First-principles data

formula, space group, case, method, remark, result
HfZrO4, Pc, "F on O's site, on the O site with 1 Hf + 2 Zr neighbours at a mean 2.11 Å, net spin 0 μB at charge +1 and 1 μB at charge 0, in a metastable form at charge +1", DFT (r2SCAN), this method missed its lab check, E(+1/0) - E_VBM 4.41 eV; donor ionization energy (+1/0) 0.06 eV
4H-silicon carbide, P63mc, "vacancy-chlorine pair (Vac_{Si}–Cl_{C}), on the hexagonal site of Si and the quasi-cubic site of C, net spin 1 μB at charge +2 and 2 μB at charge +1", DFT (r2SCAN), the spin is unsure; may be a broken-symmetry spin state; this method missed its lab check, E(+2/+1) - E_VBM 0.44 eV; E_CBM - E(+2/+1) 2.17 eV
c-boron phosphide, -, substitutional scandium impurity at the boron site, G0W0@r2SCAN + r2SCAN relaxation energies, not converged with the cell's size; less sure for a partly filled d or f shell; not checked against measurements, E(+2/+1) - E_VBM 0.31 eV
self-trapped holes (a peroxide at charge +2) in amorphous In-Ga-Zn oxide (In:Ga:Zn = 2:3:1), -, mean over sites at the top of the valence band, HSE06 (relaxed in HSE06), "a learned potential made the glass; not checked against measurements, and a related check on crystals missed", E(+2/0) - E_VBM 1.02 eV; E(+2/+1) - E_VBM 1.41 eV
monoclinic hafnium oxide, -, "vacancy-indium pair (Vac_{O}–In_{Hf}), in its lowest form at each charge", hybrid DFT (HSE06), not checked against measurements, E(+1/-1) - E_VBM 3.53 eV; rate of change with pressure of E_T − E_V for the (+1/-1) level -2 meV/GPa; rate of change with pressure of E_C − E_T for the (+1/-1) level 2 meV/GPa
zinc orthostannate (Zn2SnO4), P4122, substitutional nickel impurity at the tin site, r2SCAN with HSE06 band edges, less sure for a partly filled d or f shell; a lower state may be missing; the carriers may be the host's own; a charge may not be stable; the host's gap may be too narrow; this method missed its lab check, E(+2/0) - E_VBM 0.38 eV; E_CBM - E(+2/0) 2.89 eV
cubic Sc2O3, Ia-3, "Nb on Sc's site, on the 8a site with 6 O neighbours at a mean 2.12 Å", DD-RSH-CAM, less sure for a partly filled d or f shell; the host's gap may be too wide, E(+2/+1) - E_VBM 4.24 eV; E_CBM - E(+2/+1) 3.03 eV; E(+1/0) - E_VBM 5.24 eV; donor ionization energy (+1/0) 2.03 eV; acceptor ionization energy (0/-1) 5.90 eV; E_CBM - E(0/-1) 1.38 eV
MgAl2O4 spinel, Fd-3m, Bi on Al's site, hybrid DFT (HSE06), "spin-orbit coupling matters here, and is left out; the host's gap may be too narrow", E(0/-2) - E_VBM 6.18 eV; E_CBM - E(0/-2) 1.00 eV; E(-2/-3) - E_VBM 6.69 eV; E_CBM - E(-2/-3) 0.50 eV